{"compound": "GeS2", "space_group": "I-42d", "system": "sodium substituting for germanium (Na_{Ge}), 1 of 10 replaced", "method": "DFT-LDA", "remark": "doubtful", "calculated width of the largest electronic gap close to EF [eV]": 0.716, "experiment": "undoped GeS2 (amorphous, glass): optical gap 3.2 eV (approximate)"}
{"compound": "Mg5ZnO6", "space_group": "Pmmm", "system": "chlorine substituting for oxygen (Cl_{O}) (site 3 of 4), 1 of 24 replaced", "method": "DFT (PBEsol)", "calculated width of the largest electronic gap close to EF [eV]": 2.912, "calculated occupied-unoccupied gap [eV]": 0.000}
{"compound": "MgCd3S4", "space_group": "P-4m2", "system": "Al substituting for Mg, 1 in 4", "method": "HSE06 hybrid DFT", "calculated width of the largest electronic gap close to EF [eV]": 2.332, "calculated occupied-unoccupied gap [eV]": 0.000}
{"compound": "SiO2", "space_group": "P1", "system": "Mg substituting for Si (site 2 of 4), 1 in 8", "method": "DFT-LDA", "calculated width of the largest electronic gap close to EF [eV]": 4.911, "calculated occupied-unoccupied gap [eV]": 0.080, "experiment": "undoped SiO2 (amorphous, fused silica): band gap 9.0 eV (298 K)"}